DFT results

Within learned potential, on a structure that it relaxed and DFT didn't, a NiPdTe(001) slab (P4/nmm, No. 129) is found to have an E_ads of OH (MLIP energy and geometry, no DFT relaxation) of 1.19 eV.
Within learned potential, on a structure that it relaxed and DFT didn't, a CrTi4TaO12(100) slab (Cmmm, No. 65) (slab: large) is found to have an E_ads of OH (MLIP energy and geometry, no DFT relaxation) of 0.82 eV.